Simulation summary

Nb(110) grown on NaF(100), lattice match 2; r2SCAN+rVV10 (remark: this method failed a lab check: work of separation); work of interfacial separation: 0.423 J/m^2
Sm2O2Te(103) grown on InP(110); r2SCAN+rVV10; work of interfacial separation: 0.743 J/m^2; shortest film–substrate distance: 2.28 Å; interface dipole barrier: -1.16 eV